Simulation summary

| crystal | space group | case | functional | remark | result |
|---|---|---|---|---|---|
| monoclinic HfO₂ | P2₁/c | Te atom occupying an O lattice site, oxygen site having 3 hafnium neighbours, mean distance 2.08 Å, excess of spin-up over spin-down worth 0 μB at charge +2 and 1 μB at charge +1 | r2SCAN + one-dimensional multiphonon theory with HSE06 coupling | it has rearranged away from the named sites; one charge is never the lowest (negative U); the host also self-traps holes; depends on where the coupling is taken; such values missed their lab check badly, and real capture can be far faster | direct nonradiative multiphonon hole capture cross section at T = 300 K, initial charge state +1 3.9e-19 cm² |
| two-atom system of uncharged Nb and Cd in free space | - | lowest-energy electronic solution found, vs. two non-interacting atoms | scalar-relativistic Hartree-Fock | not checked against measurements | interatomic potential at 0.7 Å 975.6 eV; interatomic potential at 0.8 Å 575.5 eV; interatomic potential at 0.9 Å 348.3 eV; interatomic potential at 1 Å 219.2 eV; interatomic potential at 1.1 Å 142.8 eV; interatomic potential at 1.2 Å 95.57 eV |
| amorphous In-Ga-Zn oxide (In:Ga:Zn = 10:1:1) | - | O atom (bonded to 2 In and 1 Zn; 3.10 Å from the defect) at interstitial H (charge -1; as a hydroxyl; nearest metals Zn at 2.5 Å, In at 2.6 Å, In at 2.6 Å, In at 3.0 Å and In at 3.3 Å) | DFT-r2SCAN | such values missed their lab check; a learned potential made the glass; it may ionize in a larger cell; metals trap two of the electrons, and in HSE06 such forms are almost never as stable as charge +1 | C_Q (e²qQ/h) of ¹⁷O 4.90 MHz; asymmetry parameter η of the electric field gradient tensor 0.45 |
| amorphous InGaZnO4 of low density (5.53 g/cm³) | - | O atom (bonded to 1 In, 2 Ga and 1 Zn; 3.93 Å from the defect) at an O vacancy holding two H (charge +2; as one H on metal and a hydroxyl; the missing O was bonded to 2 In and 1 Zn; nearest metals In at 2.1 Å, In at 2.1 Å, Zn at 2.6 Å, Zn at 3.6 Å and Zn at 3.6 Å) | DFT-r2SCAN | such values missed their lab check; a learned potential made the glass | C_Q (e²qQ/h) of ¹⁷O 3.92 MHz; asymmetry parameter η of the electric field gradient tensor 0.14 |
| wurtzite GaN alloyed with Zn at 4.17% of the metal sites and O at 4.17% of the non-metal sites | - | σ = 0, Ga₄₆Zn₂N₄₆O₂ SQS (one configuration), lowest path found for P reversal of 48 f.u., no constraint on the path | DFT-r2SCAN | not checked against measurements | transition-state energy for polarization switching, relative to the initial polar state 111.5 meV per formula unit |
| tetragonal Be₂Nb₃ | P4/mbm | - | TASK | not checked against measurements | Sharvin conductance per unit area through the (001) plane 0.892 ×10¹⁵ S/m²; Sharvin conductance per unit area through the (100) plane 0.742 ×10¹⁵ S/m²; Sharvin conductance per unit area through the (110) plane 0.686 ×10¹⁵ S/m²; Sharvin conductance per unit area through the (101) plane 0.877 ×10¹⁵ S/m²; Sharvin conductance per unit area through the (111) plane 0.855 ×10¹⁵ S/m²; average Sharvin conductance per unit area over all plane orientations 0.794 ×10¹⁵ S/m² |
| amorphous InGaZnO_x (In/Ga/Zn molar ratio 1/2/1) | - | O atom (bonded to 1 In and 2 Ga; 2.70 Å from the defect) at an O vacancy holding two H (charge +2; as one H on metal and a hydroxyl; the missing O was bonded to 1 In, 2 Ga and 1 Zn; nearest metals Zn at 1.8 Å, In at 2.0 Å, Ga at 2.4 Å, Ga at 2.8 Å and Ga at 3.2 Å) | DFT-r2SCAN | such values missed their lab check; a learned potential made the glass; includes a lasting rearrangement of the glass | C_Q (e²qQ/h) of ¹⁷O 5.40 MHz; asymmetry parameter η of the electric field gradient tensor 0.32 |
| cubic Rh | Fm3̄m | free-standing (100) nanofilm (thickness 0.76 nm), slab of 4 atomic layers, ordered Cl adlayer (6.9 atoms/nm²) on the top surface, 300 K, transport along [001] | RPBE on rescaled r2SCAN geometries | not checked against measurements | width-normalized ballistic conductance 14.8 G₀/nm; ballistic conductance per unit area 1.49 ×10¹⁵ S/m²; ballistic conductance per unit area relative to bulk 0.639; bulk-normalized conductivity (CRTA, same τ as bulk) 0.368 |